Calculated properties

rev-vdW-DF2 run on B atom at an interstitial site inside a suspended 2H-WS2 monolayer (remark: the same atoms are lower as another defect; not checked against measurements) finished: binding energy of the free neutral atom to the sheet (positive if bound) = 2.05 eV
rev-vdW-DF2 run on Cu adsorbed on free-standing single-layer 2H-MoS2 (remark: not checked against measurements) finished: binding energy of the free neutral atom to the sheet (positive if bound) = 1.41 eV
rev-vdW-DF2 run on Cr atom at an interstitial site inside a suspended 2H-MoTe2 monolayer (remark: its spin or shape changed in this method; not checked against measurements) finished: binding energy of the free neutral atom to the sheet (positive if bound) = 2.76 eV